{"compound": "Si_Ti-doped TiO₂ anatase (I41/amd) at 6.25% Ti-site occupancy (1.8×10^21 cm^-3)", "system": "periodic array of neutral dopants, at the undoped r2SCAN lattice, site symmetry -42m", "method": "r²SCAN", "remark": "not checked against measurements", "mean nearest-neighbor distance of Si [Å]": 1.818, "shortest nearest-neighbor distance of Si [Å]": 1.777, "longest nearest-neighbor distance of Si [Å]": 1.839, "displacement of Si from the lattice site [Å]": 0.00, "mean nearest-neighbor distance of the replaced atom in the undoped host [Å]": 1.951}